Computed values

Task: estimate the ωB97M-V/SMD//B3LYP-D4 result for the aqueous cleavage of the Si-O bond of Si(NH2)(OH)2-OSiH3 (a cluster model of silicon oxynitride) by HO2⁻ (keeping its O-O bond) (associative pathway, 3 additional explicit waters, etchant concentration 1 mol/L) (remark: this method missed its lab check).
Answer: gas-phase electronic part of the Gibbs energy barrier at 25 °C 74.0 kJ/mol, continuum solvation part of the Gibbs energy barrier at 25 °C -26.6 kJ/mol, zero-point part of the Gibbs energy barrier at 25 °C -6.1 kJ/mol, thermal enthalpy part of the Gibbs energy barrier at 25 °C -2.8 kJ/mol and entropic (-TΔS) part of the Gibbs energy barrier at 25 °C 6.3 kJ/mol

Q: What does ωB97M-V/SMD//B3LYP-D4 give for water attack on cluster-modeled InAs (In(OH)2(H2O)-AsH2) with In-As bond rupture in aqueous solution (hydrolytic cleavage in neat water with 2 additional explicit waters) (remark: this method missed its lab check; the metal has fewer neighbors than in many solids, so may react far more easily than its film; the metal may hold too few waters; ωB97M-V's barriers on metals are below measured ones)?
A: The gas-phase electronic part of the Gibbs energy barrier at 25 °C is 159.3 kJ/mol, the continuum solvation part of the Gibbs energy barrier at 25 °C is -43.7 kJ/mol, the zero-point part of the Gibbs energy barrier at 25 °C is -14.2 kJ/mol, the thermal enthalpy part of the Gibbs energy barrier at 25 °C is -2.5 kJ/mol and the entropic (-TΔS) part of the Gibbs energy barrier at 25 °C is 6.2 kJ/mol.

Q: What does ωB97M-V/SMD//B3LYP-D4 give for Si-N bond breaking by aqueous NH4⁺/HF2⁻ etchant in the Si nitride model cluster Si(NHSiH3)F2-NHSiH3 (1 M pre-complexed etchant, +3 explicit H2O, associative route) (remark: this method missed its lab check; ωB97M-V's Si-N barriers are far below those from measured etch rates)?
A: The gas-phase electronic part of the Gibbs energy barrier at 25 °C is -19.0 kJ/mol, the continuum solvation part of the Gibbs energy barrier at 25 °C is 0.1 kJ/mol, the zero-point part of the Gibbs energy barrier at 25 °C is 3.6 kJ/mol, the thermal enthalpy part of the Gibbs energy barrier at 25 °C is 1.9 kJ/mol and the entropic (-TΔS) part of the Gibbs energy barrier at 25 °C is 48.1 kJ/mol.

Task: estimate the ωB97M-V/SMD//B3LYP-D4 result for the aqueous cleavage of the Ge-Ge bond of GeH2-Ge on an edge of a ten-atom cage cut from germanium and capped with H, as on a (100) face (a cluster model of germanium) by F⁻ (microsolvated by 3 additional H2O, c(etchant) = 1 mol/L, direct path without an adduct) (remark: this method missed its lab check; ωB97M-V's barriers for Ge and SiGe are far above those from measured etch rates).
Answer: gas-phase electronic part of the Gibbs energy barrier at 25 °C 4.9 kJ/mol, continuum solvation part of the Gibbs energy barrier at 25 °C 93.4 kJ/mol, zero-point part of the Gibbs energy barrier at 25 °C -4.1 kJ/mol, thermal enthalpy part of the Gibbs energy barrier at 25 °C -1.5 kJ/mol and entropic (-TΔS) part of the Gibbs energy barrier at 25 °C 62.2 kJ/mol

Task: estimate the ωB97M-V/SMD//B3LYP-D4 result for water attack on cluster-modeled WO3 (WO2(OH)-OWO2OH) with W-O bond rupture in aqueous solution (hydrolytic cleavage in neat water with 2 additional explicit waters) (remark: this method missed its lab check; rough, as its top isn't a saddle; the metal has fewer neighbors than in many solids, so may react far more easily than its film; the metal may hold too few waters; ωB97M-V's barriers on metals are below measured ones; forms with a further bridge, which can be much lower, were left out).
Answer: gas-phase electronic part of the Gibbs energy barrier at 25 °C -25.3 kJ/mol, continuum solvation part of the Gibbs energy barrier at 25 °C 51.4 kJ/mol, zero-point part of the Gibbs energy barrier at 25 °C -3.8 kJ/mol, thermal enthalpy part of the Gibbs energy barrier at 25 °C -1.4 kJ/mol and entropic (-TΔS) part of the Gibbs energy barrier at 25 °C 2.9 kJ/mol

Q: What does ωB97M-V/SMD//B3LYP-D4 give for aqueous-phase rupture of the Ta–N linkage in TaO(OH)2-NHTaO(OH)2, a molecular model of surface-oxidised tantalum nitride, by water alone (hydrolytic cleavage in neat water with 3 additional explicit waters) (remark: this method missed its lab check; the metal has fewer neighbors than in many solids, so may react far more easily than its film; the metal may hold too few waters; ωB97M-V's barriers on metals are below measured ones; forms with a further bridge, which can be much lower, were left out)?
A: The gas-phase electronic part of the Gibbs energy barrier at 25 °C is 35.1 kJ/mol, the continuum solvation part of the Gibbs energy barrier at 25 °C is 17.3 kJ/mol, the thermal enthalpy part of the Gibbs energy barrier at 25 °C is 1.4 kJ/mol and the entropic (-TΔS) part of the Gibbs energy barrier at 25 °C is -4.6 kJ/mol.

Task: estimate the ωB97M-V/SMD//B3LYP-D4 result for the aqueous oxidation of the Si-Ge bond of SiH-Ge at a corner of a ten-atom cage cut from silicon and capped with H, as on a (111) face, with Si elsewhere (a cluster model of SiGe) by peracetic acid (3 additional explicit water molecules, 1 M etchant, single-step oxidation) (remark: this method missed its lab check; ωB97M-V's barriers for Ge and SiGe are far above those from measured etch rates).
Answer: gas-phase electronic part of the Gibbs energy barrier at 25 °C 129.1 kJ/mol, continuum solvation part of the Gibbs energy barrier at 25 °C -63.2 kJ/mol, zero-point part of the Gibbs energy barrier at 25 °C -1.4 kJ/mol, thermal enthalpy part of the Gibbs energy barrier at 25 °C 2.0 kJ/mol and entropic (-TΔS) part of the Gibbs energy barrier at 25 °C 53.9 kJ/mol

Task: estimate the ωB97M-V/SMD//B3LYP-D4 result for Y-O bond breaking by H2O2(aq), without O-O scission, in Y2O3 modeled as an Y(OH)F(H2O)-OY(OH)2(H2O) cluster (3 extra explicit H2O, [etchant] = 1 M, incoming ligand coordinates to the metal first) (remark: this method missed its lab check; the metal has fewer neighbors than in many solids, so may react far more easily than its film; the metal may hold too few waters; ωB97M-V's barriers on metals are below measured ones; forms with a further bridge, which can be much lower, were left out).
Answer: gas-phase electronic part of the Gibbs energy barrier at 25 °C 64.3 kJ/mol, continuum solvation part of the Gibbs energy barrier at 25 °C -26.6 kJ/mol, zero-point part of the Gibbs energy barrier at 25 °C 0.2 kJ/mol, thermal enthalpy part of the Gibbs energy barrier at 25 °C -5.7 kJ/mol and entropic (-TΔS) part of the Gibbs energy barrier at 25 °C 11.8 kJ/mol

Q: What does ωB97M-V/SMD//B3LYP-D4 give for In-O bond breaking by H2O2(aq), without O-O scission, in In2O3 modeled as an InF2(H2O)-OIn(OH)2(H2O) cluster (3 extra explicit H2O, [etchant] = 1 M, incoming ligand coordinates to the metal first) (remark: this method missed its lab check; a structure keeps a stray imaginary mode; the metal has fewer neighbors than in many solids, so may react far more easily than its film; the metal may hold too few waters; ωB97M-V's barriers on metals are below measured ones; forms with a further bridge, which can be much lower, were left out)?
A: The gas-phase electronic part of the Gibbs energy barrier at 25 °C is 134.5 kJ/mol, the continuum solvation part of the Gibbs energy barrier at 25 °C is -72.2 kJ/mol, the zero-point part of the Gibbs energy barrier at 25 °C is -11.2 kJ/mol, the thermal enthalpy part of the Gibbs energy barrier at 25 °C is 3.1 kJ/mol and the entropic (-TΔS) part of the Gibbs energy barrier at 25 °C is -8.1 kJ/mol.

Task: estimate the ωB97M-V/SMD//B3LYP-D4 result for the cleavage of the SiF-Si backbond by NH2O⁻ in water at a corner of the H-capped Si10 cage model of Si(111) (associative pathway, 3 additional explicit waters, etchant concentration 1 mol/L) (remark: this method missed its lab check).
Answer: gas-phase electronic part of the Gibbs energy barrier at 25 °C 76.4 kJ/mol, continuum solvation part of the Gibbs energy barrier at 25 °C -23.2 kJ/mol, zero-point part of the Gibbs energy barrier at 25 °C -6.1 kJ/mol, thermal enthalpy part of the Gibbs energy barrier at 25 °C 0.7 kJ/mol and entropic (-TΔS) part of the Gibbs energy barrier at 25 °C -2.6 kJ/mol

Q: What does ωB97M-V/SMD//B3LYP-D4 give for the aqueous cleavage of the Sn-O bond of Sn(OH)3-OIn(OH)2(H2O) (a cluster model of an oxide of In, Ga, Zn or Sn, such as IGZO or ITO) by water (hydrolytic cleavage in neat water with 3 additional explicit waters) (remark: this method missed its lab check; the metal has fewer neighbors than in many solids, so may react far more easily than its film; the metal may hold too few waters; ωB97M-V's barriers on metals are below measured ones; forms with a further bridge, which can be much lower, were left out)?
A: The gas-phase electronic part of the Gibbs energy barrier at 25 °C is 112.1 kJ/mol, the continuum solvation part of the Gibbs energy barrier at 25 °C is -57.8 kJ/mol, the zero-point part of the Gibbs energy barrier at 25 °C is -6.3 kJ/mol, the thermal enthalpy part of the Gibbs energy barrier at 25 °C is 3.3 kJ/mol and the entropic (-TΔS) part of the Gibbs energy barrier at 25 °C is -8.2 kJ/mol.

Q: What does ωB97M-V/SMD//B3LYP-D4 give for the aqueous cleavage of the Zn-O bond of Zn(OH)(H2O)2-OZn(OH)(H2O)2 (a cluster model of an oxide of In, Ga, Zn or Sn, such as IGZO or ITO) by HO2⁻ (keeping its O-O bond) (3 further explicit waters, etchant at 1 mol/L, a path on which the metal first binds the new group) (remark: this method missed its lab check; the metal has fewer neighbors than in many solids, so may react far more easily than its film; the metal may hold too few waters; ωB97M-V's barriers on metals are below measured ones; forms with a further bridge, which can be much lower, were left out)?
A: The gas-phase electronic part of the Gibbs energy barrier at 25 °C is 49.1 kJ/mol, the continuum solvation part of the Gibbs energy barrier at 25 °C is -15.7 kJ/mol, the zero-point part of the Gibbs energy barrier at 25 °C is -4.1 kJ/mol, the thermal enthalpy part of the Gibbs energy barrier at 25 °C is 0.7 kJ/mol and the entropic (-TΔS) part of the Gibbs energy barrier at 25 °C is -1.6 kJ/mol.

Task: estimate the ωB97M-V/SMD//B3LYP-D4 result for the aqueous cleavage of the Mo-O bond of MoO2(OH)-OMoO2OH (a cluster model of MoO3) by water (2 further explicit waters, in pure water, hydrolysis) (remark: this method missed its lab check; the metal has fewer neighbors than in many solids, so may react far more easily than its film; the metal may hold too few waters; ωB97M-V's barriers on metals are below measured ones; forms with a further bridge, which can be much lower, were left out).
Answer: gas-phase electronic part of the Gibbs energy barrier at 25 °C -11.8 kJ/mol, continuum solvation part of the Gibbs energy barrier at 25 °C 49.8 kJ/mol, zero-point part of the Gibbs energy barrier at 25 °C -1.7 kJ/mol, thermal enthalpy part of the Gibbs energy barrier at 25 °C -2.5 kJ/mol and entropic (-TΔS) part of the Gibbs energy barrier at 25 °C 4.1 kJ/mol

Q: What does ωB97M-V/SMD//B3LYP-D4 give for aqueous Ge-Si scission with OH⁻ as the etching species (GeH(SiH3)F-SiH3 cluster for SiGe) (associative pathway, 3 additional explicit waters, etchant concentration 1 mol/L) (remark: this method missed its lab check; ωB97M-V's barriers for Ge and SiGe are far above those from measured etch rates)?
A: The gas-phase electronic part of the Gibbs energy barrier at 25 °C is 100.2 kJ/mol, the continuum solvation part of the Gibbs energy barrier at 25 °C is 21.0 kJ/mol, the thermal enthalpy part of the Gibbs energy barrier at 25 °C is 0.2 kJ/mol and the entropic (-TΔS) part of the Gibbs energy barrier at 25 °C is -4.0 kJ/mol.

Q: What does ωB97M-V/SMD//B3LYP-D4 give for the oxidation of the Si-Si bond in the silicon cluster model Si(SiH3)F2-SiH3 by H2O2 in aqueous solution (stepwise oxidation mechanism, 4 additional explicit waters, etchant concentration 1 mol/L) (remark: this method missed its lab check)?
A: The gas-phase electronic part of the Gibbs energy barrier at 25 °C is 8.7 kJ/mol, the continuum solvation part of the Gibbs energy barrier at 25 °C is -2.2 kJ/mol, the zero-point part of the Gibbs energy barrier at 25 °C is -0.4 kJ/mol, the thermal enthalpy part of the Gibbs energy barrier at 25 °C is -0.7 kJ/mol and the entropic (-TΔS) part of the Gibbs energy barrier at 25 °C is 53.5 kJ/mol.

Q: What does ωB97M-V/SMD//B3LYP-D4 give for the aqueous cleavage of the As-O bond of As(OH)2-OAs(OH)2 (a cluster model of the native oxide of a III-V compound of As) by OH⁻ (associative pathway, 3 additional explicit waters, etchant concentration 1 mol/L) (remark: this method missed its lab check)?
A: The gas-phase electronic part of the Gibbs energy barrier at 25 °C is 40.4 kJ/mol, the continuum solvation part of the Gibbs energy barrier at 25 °C is 7.2 kJ/mol, the zero-point part of the Gibbs energy barrier at 25 °C is -4.6 kJ/mol, the thermal enthalpy part of the Gibbs energy barrier at 25 °C is -2.0 kJ/mol and the entropic (-TΔS) part of the Gibbs energy barrier at 25 °C is 5.1 kJ/mol.